First-principles data

[DFT-r2SCAN] cubic SnAuRh2 [Fm-3m, no. 225]: optical dielectric constant (real part, 633 nm) = -5.1, optical dielectric constant (imaginary part, 633 nm) = 19
[DFT-r2SCAN] HfPd2 [I4/mmm]: optical dielectric constant (real part, 633 nm) = 5.5, optical dielectric constant (imaginary part, 633 nm) = 9.0
[DFT-r2SCAN] MnNiPtAl [I-4m2]: optical dielectric constant (real part, 633 nm) = -0.60, optical dielectric constant (imaginary part, 633 nm) = 13
[DFT-r2SCAN] rhombohedral SnPd3Sc4 [R-3m, no. 166]: optical dielectric constant (real part, 633 nm) = -1.6, optical dielectric constant (imaginary part, 633 nm) = 9.6
[DFT-r2SCAN] ScFeZn4 [F-43m]: optical dielectric constant (real part, 633 nm) = -2.6, optical dielectric constant (imaginary part, 633 nm) = 22
[DFT-r2SCAN] tetragonal CuPt9Nb2 [P4/mmm, no. 123]: optical dielectric constant (real part, 633 nm) = 9.3, optical dielectric constant (imaginary part, 633 nm) = 44
[DFT-r2SCAN] rhombohedral SnIr3La2 [R-3m, no. 166]: optical dielectric constant (real part, 633 nm) = -1.5, optical dielectric constant (imaginary part, 633 nm) = 22
[DFT-r2SCAN] hexagonal AlTa4C3 [P63/mmc, no. 194]: optical dielectric constant (real part, 633 nm) = 12, optical dielectric constant (imaginary part, 633 nm) = 31
[r2SCAN+rVV10] tetragonal Bi3Sr6O2 [I4/mmm, no. 139]: optical dielectric constant (real part, 633 nm) = 6.1, optical dielectric constant (imaginary part, 633 nm) = 0.24
[DFT-r2SCAN] hexagonal Ru6ScP4 [P-6m2, no. 187]: optical dielectric constant (real part, 633 nm) = 6.9, optical dielectric constant (imaginary part, 633 nm) = 24
[r2SCAN+rVV10] monoclinic Bi2Sn2Au3 [C2/m, no. 12]: optical dielectric constant (real part, 633 nm) = -13, optical dielectric constant (imaginary part, 633 nm) = 26
[DFT-r2SCAN] tetragonal Cu6KP2 [P4/mmm, no. 123]: optical dielectric constant (real part, 633 nm) = 2.0, optical dielectric constant (imaginary part, 633 nm) = 10
[DFT-r2SCAN] orthorhombic GaBa2Ge3 [Fmmm, no. 69]: optical dielectric constant (real part, 633 nm) = 6.5, optical dielectric constant (imaginary part, 633 nm) = 10
[DFT-r2SCAN] tetragonal Sn8InLa2 [P4/mmm, no. 123]: optical dielectric constant (real part, 633 nm) = -15, optical dielectric constant (imaginary part, 633 nm) = 24
[DFT-r2SCAN] rhombohedral TiNaSe2 [R-3m, no. 166]: optical dielectric constant (real part, 633 nm) = 7.7, optical dielectric constant (imaginary part, 633 nm) = 0.76
[DFT-r2SCAN] CaSc4Ni5 [P4/mmm]: optical dielectric constant (real part, 633 nm) = -2.6, optical dielectric constant (imaginary part, 633 nm) = 7.3